Computed values

According to HSE06 on r2SCAN geometries, an O atom (neighbours Ga at 1.80 Å (which has 4 O), Zn at 1.87 Å (4 O), In at 2.20 Å (6 O); 3.53 Å from the defect) at an O vacancy (charge 0; the missing O was bonded to 1 Ga and 2 Zn; nearest metals Zn at 1.8 Å, Zn at 2.4 Å, Ga at 3.5 Å, Zn at 3.6 Å and Zn at 3.6 Å) in InGaZnO4 with an amorphous structure (remark: such values missed their lab check; a learned potential made the glass; it may ionize in a larger cell; includes a lasting rearrangement of the glass) has a quadrupole coupling C_Q of ¹⁷O of 4.40 MHz and a field-gradient asymmetry η of 0.81. At the r2SCAN+rVV10//rev-vdW-DF2 level, c-[C(C(C)(CH2))CHCHC(CH2)CHCH]* + O* → c-[C(C(C)(CH))CHCHC(CH2)CHCH]* + OH* on Ru(0001) (remark: the same calculation in rev-vdW-DF2 missed its lab check) shows an activation barrier from the separately adsorbed reactants of 1.85 eV. According to r2SCAN, an Ir(i) center in quartz (silica) in P3221, no. 154 (charge -1) (remark: such values missed their lab check; the frozen core may make Si's shifts 10 to 20% too large) has an initial-state Si 2p binding-energy shift from the perfect crystal (one atom 2.3 Å from the defect's centre, the lower in value of 2 sorts there) of -1.61 eV, an initial-state Si 2p binding-energy shift from the perfect crystal (one atom 2.3 Å from the defect's centre, the higher in value of 2 sorts there) of -1.49 eV, an initial-state Si 2p binding-energy shift from the perfect crystal (one atom 3.0 Å from the defect's centre) of -0.14 eV, an initial-state Si 2p binding-energy shift from the perfect crystal (one atom 3.1 Å from the defect's centre, the lower in value of 2 sorts there) of -0.58 eV and an initial-state Si 2p binding-energy shift from the perfect crystal (one atom 3.1 Å from the defect's centre, the higher in value of 2 sorts there) of -0.19 eV. At the r2SCAN+rVV10//rev-vdW-DF2 level, the surface reaction NH3(ads) + F(ads) → NH2(ads) + HF(ads) on Si-terminated IrSi(011) (lattice parameters b < a < c) (remark: not checked against measurements) shows a reaction energy (each species adsorbed separately) of 1.85 eV. At the r2SCAN+rVV10 level, Si(111) with top-site H termination (one H per top Si atom) and 5.2 Cl per nm² substituted for H (1.15 nm² cell) shows a mean Bader charge (added Cl bonded to 1 Si) of -0.76 e and a mean Cl-Si bond length (added Cl bonded to 1 Si) of 2.071 Å. According to harmonic transition-state theory on RPBE//rev-vdW-DF2, the reaction Mo((CH3)3CN)* + O* → Mo(CH3C(CH2)(CH3)N)* + OH* on Mo(110) (remark: a bond is so stretched that an adsorbate may be little more than its pieces; a ligand is bound by another atom than usual; the barrier may be far too high, as the path may not begin at the reactant's lowest pose) has a log10 of the forward rate constant in s⁻¹ (200 °C, per site at unit coverages) of -8.3, a log10 of the forward rate constant in s⁻¹ (300 °C, per site at unit coverages) of -4.7 and a log10 of the forward rate constant in s⁻¹ (400 °C, per site at unit coverages) of -2.1. According to r2SCAN+rVV10, the reaction Hf-O + H2 → Hf-H + H-O of one molecule with one Hf-O bond in amorphous-phase HfO2 (at one 2.35 Å bond picked for a low transition state, with the attacked Hf bonded to 6 O, and the leaving O to 3 Hf at angles of 101° and 139° to the bond, with the molecule beside it, before it reacts) (remark: a learned potential made the glass) has a Bader charge of the attacked Hf of 2.64 e, a Bader charge of the leaving O of -1.28 e, a Bader charge of the molecule's attacking H of -0.08 e and a Bader charge of the transferred H of 0.06 e.